First-principles data

At the transition-state theory on optB88-vdW//r²SCAN+rVV10 level, the reaction SiMe3(NHSiMe3) → hmds* + H* (by N-H scission, opening one of the surface's Si-O bonds; SiMe3(NHSiMe3) = hexamethyldisilazane) on amorphous SiO2 with 4.1 OH per nm² (1.45 nm² cell, gas at 10 Pa) (remark: r2SCAN+rVV10 missed its lab check on sticking probabilities; one patch of a glass that a learned potential made; the adsorbed and transition states count from slightly different forms of the surface; the product can fall back, so it assumes a further step that takes 1 s; the slab has a lower form; with estimated vibrations) shows a log10(net TOF / s⁻¹) at 150 °C, without competing reactions of -8.7, a log10(net TOF / s⁻¹) at 250 °C, without competing reactions of -9.4, a log10(net TOF / s⁻¹) at 350 °C, without competing reactions of -10.5 and a log10(net TOF / s⁻¹) at 450 °C, without competing reactions of -11.3.
At the transition-state theory on optB88-vdW//r²SCAN+rVV10 level, the reaction Ru(tmm)(CO)3 → Ru(tmm)(CO)2* + CO (Ru(tmm)(CO)3 = tricarbonyl(trimethylenemethane)ruthenium) at a full inhibitor layer of butyltrihydroxysilane (bound by Si(nBu)(OH)3 + NH2* → SiC4H11O3* + NH3; 3.4 per nm²) on amorphous Si3N4 surface with 4.3 NH2 nm⁻² and 4.3 NH nm⁻² (lateral cell area 1.16 nm², under 10 Pa of gas) (remark: not checked against measurements; from a constrained structure, not a true saddle; its edge-sharing tetrahedra may be unusually reactive; one patch of a glass that a learned potential made; the final products' energy is unknown; the slab has a lower form; with estimated vibrations) shows a log10(net TOF / s⁻¹) at 150 °C, without competing reactions of -46.9, a log10(net TOF / s⁻¹) at 250 °C, without competing reactions of -38.0 and a log10(net TOF / s⁻¹) at 350 °C, without competing reactions of -31.9.
According to transition-state theory on r²SCAN+rVV10, the reaction Ru(chd)(CO)3 → Ru(chd)(CO)2* + CO* (Ru(chd)(CO)3 = tricarbonyl(1,3-cyclohexadiene)ruthenium) at a full inhibitor layer of pyridine (bound by pyridine → pyridine*; 2.5 per nm²), less one molecule per cell, on clean Ru(0001) surface (lateral cell area 1.57 nm², under 10 Pa of gas) (remark: not checked against measurements; from a constrained structure, not a true saddle; other bonds change too; with estimated vibrations) has a log10(net TOF / s⁻¹) at 150 °C, without competing reactions of 4.2, a log10(net TOF / s⁻¹) at 250 °C, without competing reactions of 4.1 and a log10(net TOF / s⁻¹) at 350 °C, without competing reactions of 4.1.
At the transition-state theory on ωB97M-V//r²SCAN+rVV10 level, the reaction O-[C4H12NSi]* + HfI4 → O-HfI3* + [C4H12NSi]I at a full inhibitor layer of bis(dimethylamino)dimethylsilane (bound by SiMe2(NMe2)2 + H* → SiC4H12N* + C2H7N; 1.7 per nm²), less one molecule per cell, on amorphous HfO2 surface with an OH density of 6.7 nm⁻² (lateral cell area 1.19 nm², under 10 Pa of gas) (remark: not checked against measurements; one patch of a glass that a learned potential made; with estimated vibrations) shows a log10(net TOF / s⁻¹) at 150 °C, without competing reactions of -4.6, a log10(net TOF / s⁻¹) at 250 °C, without competing reactions of -2.0 and a log10(net TOF / s⁻¹) at 350 °C, without competing reactions of -2.0.
According to transition-state theory on optB88-vdW//r²SCAN+rVV10, the reaction C5H9O2* + H* → tBuCOOH at a full inhibitor layer of pivalic acid (bound by tBuCOOH + OH* → C5H9O2* + H2O; 3.6 per nm²) on amorphous Al2O3 with 7.2 OH per nm² (1.11 nm² cell) (remark: r2SCAN+rVV10 missed its lab check on layers' densities and losses; one patch of a glass that a learned potential made; the loss may only thin the layer; the slab has a lower form) has a log10(net TOF / s⁻¹) at 150 °C, without competing reactions of -0.2, a log10(net TOF / s⁻¹) at 250 °C, without competing reactions of 3.5, a log10(net TOF / s⁻¹) at 350 °C, without competing reactions of 5.9 and a log10(net TOF / s⁻¹) at 450 °C, without competing reactions of 7.6.
At the transition-state theory on rev-vdW-DF2//r²SCAN+rVV10 level, the reaction Hf(NMe2)4 → Hf(NMe2)3* + NMe2* (Hf(NMe2)4 = tetrakis(dimethylamido)hafnium) at a full inhibitor layer of pyrrole (bound by pyrrole → C4H4N* + ½ H2; 4.0 per nm²), less one molecule per cell, on clean Cu(111) surface (lateral cell area 1.48 nm², under 10 Pa of gas) (remark: not checked against measurements; from a constrained structure, not a true saddle; the inhibitors move aside, over an unknown barrier; the product can fall back, so it assumes a further step that takes 1 s; with estimated vibrations) shows a log10(net TOF / s⁻¹) at 150 °C, without competing reactions of -6.0, a log10(net TOF / s⁻¹) at 250 °C, without competing reactions of -8.4 and a log10(net TOF / s⁻¹) at 350 °C, without competing reactions of -10.0.
At the transition-state theory on optB88-vdW//r²SCAN+rVV10 level, the reaction SiMe2(nOct)(NMe2) → C12H28NSi* + H* (by C-H scission; SiMe2(nOct)(NMe2) = (dimethylamino)dimethyl(octyl)silane) on bare W(110) (1.48 nm² cell, gas at 10 Pa) (remark: r2SCAN+rVV10 missed its lab check on sticking probabilities; crowded by its periodic images) shows a log10(net TOF / s⁻¹) at 150 °C, without competing reactions of 4.2, a log10(net TOF / s⁻¹) at 250 °C, without competing reactions of 4.2, a log10(net TOF / s⁻¹) at 350 °C, without competing reactions of 4.2 and a log10(net TOF / s⁻¹) at 450 °C, without competing reactions of 4.1.
At the transition-state theory on optB88-vdW//r²SCAN+rVV10 level, the reaction Ru(dmbd)(CO)3 → Ru(dmbd)(CO)2* + CO* (Ru(dmbd)(CO)3 = tricarbonyl(2,3-dimethylbutadiene)ruthenium) at a full inhibitor layer of trimethoxy(propyl)silane (bound by Si(nPr)(OMe)3 → SiC5H13O2* + CH3O*; 1.7 per nm²) on bare TiN(100) slab (lateral cell area 1.78 nm², under 10 Pa of gas) (remark: not checked against measurements; an unconfirmed saddle; its electronic state is in doubt; the product can fall back, so it assumes a further step that takes 1 s; with estimated vibrations) shows a log10(net TOF / s⁻¹) at 150 °C, without competing reactions of -17.1, a log10(net TOF / s⁻¹) at 250 °C, without competing reactions of -16.9 and a log10(net TOF / s⁻¹) at 350 °C, without competing reactions of -16.8.
According to transition-state theory on rev-vdW-DF2//r²SCAN+rVV10, the reaction O-H* + Hf(NMe2)4 → O-Hf(NMe2)3* + HNMe2 (Hf(NMe2)4 = tetrakis(dimethylamido)hafnium) at a full inhibitor layer of aniline (bound by aniline + OH* → C6H6N* + H2O; 2.3 per nm²) on hydroxylated m-ZrO2(-111) slab carrying 4.5 bridging OH per nm² (lateral cell area 1.33 nm², under 10 Pa of gas) (remark: not checked against measurements; from a constrained structure, not a true saddle; the top may be a constrained point on the way into the layer; with estimated vibrations) has a log10(net TOF / s⁻¹) at 150 °C, without competing reactions of 1.2, a log10(net TOF / s⁻¹) at 250 °C, without competing reactions of 0.4 and a log10(net TOF / s⁻¹) at 350 °C, without competing reactions of -0.2.
According to transition-state theory on r²SCAN+rVV10, the reaction [C6H5N]H* + SiH2(NEt2)2 → [C6H5N]SiH2(NEt2)* + HNEt2 (SiH2(NEt2)2 = bis(diethylamino)silane) at a full inhibitor layer of aniline (bound by aniline → C6H6N* + ½ H2; 2.6 per nm²) on clean Mo(110) surface (lateral cell area 1.54 nm², under 10 Pa of gas) (remark: not checked against measurements; an unconfirmed saddle; with estimated vibrations) has a log10(net TOF / s⁻¹) at 150 °C, without competing reactions of -14.6, a log10(net TOF / s⁻¹) at 250 °C, without competing reactions of -12.5 and a log10(net TOF / s⁻¹) at 350 °C, without competing reactions of -11.0.
At the transition-state theory on ωB97M-V//r²SCAN+rVV10 level, the reaction O-H* + MoOCl4 → O-MoOCl3* + HCl on amorphous Ta2O5 surface with an OH density of 4.7 nm⁻² (lateral cell area 1.27 nm², under 10 Pa of gas) (remark: r2SCAN+rVV10 missed its lab check on sticking probabilities; a lower path may exist; a proton moves first, over the path's highest saddle; includes a surface proton's move; one patch of a glass that a learned potential made; other bonds change too; the slab has a lower form) shows a log10(net TOF / s⁻¹) at 150 °C, without competing reactions of 4.2, a log10(net TOF / s⁻¹) at 250 °C, without competing reactions of 4.2, a log10(net TOF / s⁻¹) at 350 °C, without competing reactions of 4.1 and a log10(net TOF / s⁻¹) at 450 °C, without competing reactions of 4.1.